First-principles data

According to DFT-HSE06, strontium hexafluorogermanate (SrGeF6) [Fm-3m] ((111) biaxial strain, ε = -2.4%) has a calculated band gap of 8.72 eV.
According to DFT-r2SCAN, ordered ZnSe0.5S0.25Te0.25 [Cm] has a static k value of 9.6.
According to DFT-PBEsol, AgScF4 [P4/mmm] has a modulus of rigidity (Hill average) of 33.93 GPa, a modulus of elasticity (Hill average) of 91.46 GPa, a c11 of 161.2 GPa, a c12 of 97.05 GPa and a c13 of 55.29 GPa.
According to DFT-r2SCAN, Mg2GeO4 [Imma] (at 8 GPa) has a static k value of 7.6.
At the DFT-r2SCAN level, hexagonal gallium(III) sulfide shows a static k value of 9.3. Experimentally, Ga2S3 (γ, F-43m) has a static permittivity of 7.5 (298 K, infrared reflectivity).
According to DFT-r2SCAN, RbBC [P63/mmc] has a calculated smallest direct gap of 0.708 eV.
At the DFT-HSE06 level, Zn2Si [Fm-3m] shows a bulk modulus B of 76 GPa.
According to r2SCAN+rVV10, GaIn2F5 [I4mm] (+2% [110] uniaxial strain) has a lattice constant a of 5.882 Å, a theoretical density of 4.309 g/cm^3, a mean nearest-neighbour distance of 2.016 Å, a longest Ga–neighbour distance in the first coordination sphere of 1.874 Å and a mean strain normal to the load axis of -0.761 %.
At the WC level, Co4NiTa [F-43m] shows a magnetization M of 0.68 μB per atom.
According to r2SCAN+D4, cadmium oxide (CdO) [P3221] (in the HgO lattice) has a mean density of states in a window of roughly ±0.4 eV centred on EF of 0.129 states/eV per atom.
According to DFT-r2SCAN, ordered Mg0.5Cd0.25Zn0.25Te [I-42m] has a direction-averaged hole mass mh (harmonic mean) of 0.334 m_e.
According to PET-OMat-S (machine-learned potential), AlGaSb2O8 [P2] (-0.5% biaxial strain in the (001) plane) has an energy difference ΔE with respect to the unstrained lattice of 0.581 meV atom⁻¹ and an average in-plane stress (tensile positive) of -1.763 GPa.
According to HSEsol, Zn2CdBe2Te5 [I-4m2] has a min. optical phonon freq. at Γ (imag. as negative) of 35.89 cm⁻¹.
According to DFT-r2SCAN, PtMnF6 [R-3] has an enthalpy of formation of -2.11 eV per atom.
At the PET-OMAD-S (machine-learned potential) level, Cu2ZnSiSe2Te2 [Fmm2] (-1% uniaxial strain along [001]) shows a volume per atom of 23.3 Å^3/atom.
According to DFT-HSE06, ZnZr2 [P63/mmc] has a mean density of states in a window of roughly ±0.2 eV centred on EF of 1.004 states/eV per atom.
According to HISS, GaBAsSb [P3m1] (remark: doubtful) has a mean density of states in a window of roughly ±0.4 eV centred on EF of 0.056 states/eV per atom.
According to PBE0, ordered CdS0.25Se0.25Te0.5 [P-42m] (under +4.5% shear between [001] and [100]) has a calculated band gap of 1.79 eV.
At the MACE-MPA-0 (machine-learned potential) level, Zn3SSeTe [Imm2] shows an ω_max(Γ) of the simulation cell of 260.3 cm⁻¹.
At the DFT-r2SCAN level, ordered MgTe0.25Se0.75 [P63mc] shows a theoretical density of 3.432 g/cm^3, a mean nearest-neighbour distance of 2.602 Å, a lattice constant a of 8.611 Å, a unit-cell parameter c of 6.959 Å, an average distance from Te to its 4 nearest neighbors of 2.768 Å and an average distance from Se to its 4 nearest neighbors of 2.584 Å.
At the DFT (LDA) level, ZrAgGa2 [P4/mmm] (+3% biaxial strain in the (001) plane) (remark: doubtful) shows an energy difference ΔE with respect to the unstrained lattice of 15.42 meV atom⁻¹.
According to MACE-MPA-0 (machine-learned potential), Ir2SrO6 [P-31m] has a bulk modulus B of 83 GPa.
At the DFT-r2SCAN level, ZnAuCuGeSe4 [I-4] (remark: without LO-TO splitting) shows a highest-frequency Γ mode without LO–TO splitting of 244 cm⁻¹.
According to DFT-r2SCAN, Pd2TiO6 [P-31m] (in the ZrPd2O6 lattice) (remark: without LO-TO splitting) has a highest-frequency Γ mode without LO–TO splitting of 616 cm⁻¹.
At the DFT-r2SCAN level, ScKPo2 [P63/mmc] shows a direction-averaged hole mass mh (harmonic mean) of 0.278 m_e.
At the PET-OMat-S (machine-learned potential) level, In2Co2Sr [I4/mmm] shows an enthalpy of formation of 0.03 eV per atom.
According to rVV10, Mo2ZrS8 [P-3m1] (remark: doubtful: the cell is unstable against strain in DFT) has a c11 of -69.24 GPa, a c12 of 187.3 GPa, a c13 of 18.13 GPa, a c33 of 22.39 GPa and a c44 of -118.3 GPa.
At the DFT-r2SCAN level, β-germanium nitride ((10-10) biaxial strain, ε = -3%) shows an energy difference ΔE with respect to the unstrained lattice of 26.64 meV atom⁻¹ and an average in-plane stress (tensile positive) of -11.86 GPa.
At the PBEsol on HSE06 bands+SOC level, 2H-silicon carbide (-3% [0001] uniaxial strain) (remark: doubtful) shows an orientation-averaged mobility of holes at 300 K of 466.1 cm² V⁻¹ s⁻¹ and a mean hole mobility transverse to the applied stress at 300 K of 223.7 cm² V⁻¹ s⁻¹. Experimentally, SiC (4H) has a hole mobility of 120 cm²/(V s) (298 K, low field, doping below 1e15 cm-3).
According to OFR2, VO2 [Pnnm] (on the lattice of MnO2) has a mean density of states in a window of roughly ±0.2 eV centred on EF of 0.457 states/eV per atom, a spin polarisation in the vicinity of the Fermi level of 99.87 % and a largest local spin magnetic moment μ_spin of 1.048 μ_B.
At the DFT-r2SCAN level, TiPt2Ga [P63/mmc] shows a volume per atom of 16.0 Å^3/atom.
At the DFT-HSE06 level, InRhRuHf [F-43m] shows a calculated band gap of 0.00 eV.